First-principles data

cluster of 4 Pt atoms on freestanding single-layer MoS<sub>2</sub> with one S vacancy per 16 top-layer S sites, most stable structure located, not reacted with the substrate by DFT-PBEsol (remark: the same calculation in r2SCAN+rVV10 missed its lab check; the program warned about an electronic state) → cluster binding energy per atom with respect to atoms in vacuum (> 0 if bound) 5.10 eV
supported Co_5 cluster on bare m-HfO<sub>2</sub>(-111), most stable structure located, not reacted with the substrate by r²SCAN+rVV10 (remark: this method missed its lab check) → cluster binding energy per atom with respect to atoms in vacuum (> 0 if bound) 3.18 eV, reaction energy for dissociation into adsorbed fragments of 3 and 2 atoms 1.49 eV